amorphous Ta36Bi14Te50 oxide / r2SCAN with HSE06's shift (remark: a learned potential made the glass) / computed optical gap E_opt from Tauc extrapolation: 3.86 eV / index of refraction (n) for 633 nm light: 2.213
arsenic-selenium-sulfur glass (27 at.% As, 68 at.% Se and 5 at.% S) / r2SCAN with HSE06's shift (remark: a learned potential made the glass; this method failed a lab check: Tauc gap, between like materials) / computed optical gap E_opt from Tauc extrapolation: 1.56 eV